Simulation summary

Q: What does r²SCAN shifted to the HSE06 gap give for KCoS2 (No. 164)?
A: The refractive index at 589 nm (E ⊥ c) is 3.25 and the nc(589 nm) is 2.54.

Task: estimate the r²SCAN+rVV10 result for Ga3AsTe2Se (No. 8).
Answer: elastic stiffness C46 5.6 GPa

Task: estimate the r²SCAN+rVV10 result for K2EuGeSe5 (P21/c).
Answer: valence-band separation Ev1 − Ev2 within the VBM spin channel 0.00 eV and E_VBM − E_VBM(opposite spin) 1.89 eV

Task: estimate the HSE result for YScCr2O8 (F222).
Answer: largest sphere-integrated Cr moment magnitude 0.80 μ_B